Simulation summary

## SrTiO₃ in Amm2, no. 38, at 3 GPa
HSEsol results
theoretical band gap: 3.25 eV
measured: SrTiO3 (perovskite) at ambient pressure: band gap = 3.2 eV (indirect, approximate)

## ZnBi₂GeO₆ in R3, no. 146, on the lattice of ZnBi2SnO6
PBEsol results
effective mass of electrons: 0.90 m_0

## PtLi₄ in Im3̄m, no. 229
PET-OMat-S (machine-learned potential) results
lowest optical phonon frequency at Γ (imaginary shown as negative): -182.8 1/cm

## TaNb₂AsO₁₀ in Pm, no. 6, at 16 GPa
PBEsol results
hole eff. mass (directional harmonic avg.): 1.608 m_0

## hexagonal GaN, +2% uniaxial strain along [0001]
PBEsol results
theoretical minimum direct energy gap: 1.720 eV
measured: unstrained GaN (2H, P63mc): band gap = 3.39 eV (direct)

## ScB₃N₄ in Pmm2, no. 25, on the lattice of AlB3N4
LDA results
electronic density of states near the Fermi level (within about 0.2 eV): 0.228 states/eV per atom

## Ti₂S₃Se, isolated sheet, -1% uniaxial strain along a shortest lattice vector
revPBE results
ionisation energy: 5.96 eV

## Ru2CoNiSi8 in R3m
MACE-MPA-0 (machine-learned potential) results
lowest optical phonon frequency at Γ (imaginary shown as negative): 56.10 1/cm